{"compound": "a-Al₂O₃ (7.2 OH/nm²)", "system": "reaction O-H* + Mo(MeCp)(CO)2(NO) → O-Mo(CO)2(NO)* + MeCpH (Mo(MeCp)(CO)2(NO) = dicarbonyl(methylcyclopentadienyl)(nitrosyl)molybdenum) at a full inhibitor layer of acetylacetone (enol) (bound by Hacac + OH* → C5H7O2* + H2O; 3.6 per nm²), in-plane cell area 1.11 nm²", "method": "r2SCAN+rVV10", "remark": "a surface atom is drawn up, over an unknown barrier; an unconfirmed saddle; one patch of a glass that a learned potential made; the slab has a lower form", "Bader charge of the reacting O atom at the transition state [e]": -1.43, "Bader charge of the reacting H atom at the transition state [e]": 0.33, "Bader charge of the reacting Mo atom at the transition state [e]": 1.80, "Bader charge of the reacting C atom at the transition state [e]": -0.17}
{"compound": "a-SiO₂ (4.1 OH/nm²)", "system": "reaction O-[C3H9Si]* + WCl5 → O-WCl4* + [C3H9Si]Cl at a full inhibitor layer of (dimethylamino)trimethylsilane (bound by SiMe3(NMe2) + H* → SiC3H9* + C2H7N; 2.8 per nm²), less one molecule per cell,, in-plane cell area 1.45 nm²", "method": "r2SCAN+rVV10", "remark": "an unconfirmed saddle; one patch of a glass that a learned potential made; the slab has a lower form", "Bader charge of the reacting O atom at the transition state [e]": -1.43, "Bader charge of the reacting Si atom at the transition state [e]": 2.83, "Bader charge of the reacting W atom at the transition state [e]": 2.43, "Bader charge of the reacting Cl atom at the transition state [e]": -0.57}
{"compound": "amorphous HfO2 with 6.7 OH per nm²", "system": "reaction Hf(NMe2)4 → HfC8H24N4(H)* (in which the surface's O-H bond parts, with what it took from the surface in brackets; Hf(NMe2)4 = tetrakis(dimethylamido)hafnium) at a full inhibitor layer of butylphosphonic acid (bound by BuPO3H2 + OH* → PC4H10O3* + H2O; 3.3 per nm²), 1.19 nm² cell", "method": "r2SCAN+rVV10", "remark": "an unconfirmed saddle; one patch of a glass that a learned potential made", "Bader charge of the reacting O atom at the transition state [e]": -1.28, "Bader charge of the reacting H atom at the transition state [e]": 0.57, "Bader charge of the reacting N atom at the transition state [e]": -1.18}
{"compound": "(0001) surface of β-Si₃N₄ with 6.0 OH and 6.0 NH groups per square nanometre", "system": "reaction O-H* + Ru(PhEt)(Et-chd) → O-Ru(Et-chd)(PhEt·H)* (Ru(PhEt)(Et-chd) = (1-ethyl-1,4-cyclohexadiene)(ethylbenzene)ruthenium), in-plane cell area 1.50 nm²", "method": "r2SCAN+rVV10", "remark": "the slab has a lower form", "Bader charge of the reacting O atom at the transition state [e]": -1.57, "Bader charge of the reacting H atom at the transition state [e]": 0.20, "Bader charge of the reacting Ru atom at the transition state [e]": 0.72, "Bader charge of the reacting C atom at the transition state [e]": -0.09}
{"compound": "hydroxylated wurtzite ZnO(0001) surface with a bridging OH density of 5.6 nm⁻²", "system": "reaction O-H* + ZnMe2 → O-ZnMe* + CH4 (first ligand exchange), in-plane supercell area 1.08 nm²", "method": "r2SCAN+rVV10", "remark": "the polar slab has an unscreened field; the saddle covers only a later part of the step", "Bader charge of the reacting O atom at the transition state [e]": -1.25, "Bader charge of the reacting H atom at the transition state [e]": 0.44, "Bader charge of the reacting Zn atom at the transition state [e]": 1.04, "Bader charge of the reacting C atom at the transition state [e]": -0.38}
{"compound": "TiN(111), with a full layer of O in the places of the next N, and H on one O in three", "system": "reaction OH* + aniline → NHPh* + H2O, 0.93 nm² cell", "method": "r2SCAN+rVV10", "Bader charge of the reacting O atom at the transition state [e]": -1.22, "Bader charge of the reacting N atom at the transition state [e]": -1.27, "Bader charge of the reacting H atom at the transition state [e]": 0.61}